r2SCAN run on NbTi5C6 (P2/m) finished: density of states within about 0.4 eV of the Fermi level = 0.206 states/eV per atom
PBEsol run on Rb2RhF6 (P-3m1), neutral lithium interstitial, simulation box of 27 atoms finished: density of states within about 0.4 eV of the Fermi level = 0.629 states/eV per atom, spin polarisation near the Fermi level = -37.38 %, net spin moment of the cell = 2 μB, largest spin moment on one atom = 0.531 μB
r²SCAN+SOC run on Zr3IrN (Cmcm), neutral zirconium monovacancy (15-fold site), simulation box of 30 atoms finished: density of states within about 0.4 eV of the Fermi level = 0.597 states/eV per atom
LDA run on LaScPtNiZn4 (Amm2) finished: density of states within about 0.4 eV of the Fermi level = 0.527 states/eV per atom
HISS run on Ti2Rh9Zn (P4/mmm), neutral Ti vacancy, 48-atom cell finished: density of states within about 0.4 eV of the Fermi level = 0.560 states/eV per atom
HSE06 run on ordered Ba2.5Ca0.5Mg2 (P4/mmm) finished: density of states within about 0.4 eV of the Fermi level = 0.857 states/eV per atom
r²SCAN+SOC run on YTi2Pd9 (P4/mmm), neutral yttrium on the palladium site (site 3 of 4), simulation box of 24 atoms finished: density of states within about 0.4 eV of the Fermi level = 0.448 states/eV per atom
HSE06 run on Ti5MoCu2 (I4/mmm) finished: density of states within about 0.4 eV of the Fermi level = 0.964 states/eV per atom
PBEsol run on TiVMoCo (P4mm), aluminum replacing cobalt, substituted fraction x = 1/8 finished: density of states within about 0.4 eV of the Fermi level = 0.979 states/eV per atom, spin polarisation near the Fermi level = 3.76 %, net spin moment of the cell = 1.84 μB, largest spin moment on one atom = 0.612 μB
r²SCAN+SOC run on Y3PdAg2 (P-3m1) finished: density of states within about 0.4 eV of the Fermi level = 0.644 states/eV per atom
r2SCAN run on CaYPt2 (P4/mmm), neutral platinum on the yttrium site, simulation box of 32 atoms finished: density of states within about 0.4 eV of the Fermi level = 0.363 states/eV per atom
PBEsol run on La3YAg4O4 (I4mm) finished: density of states within about 0.4 eV of the Fermi level = 0.224 states/eV per atom, energy of mixing from LaAgO and YAgO in the P4/nmm structure = 3.442 meV/atom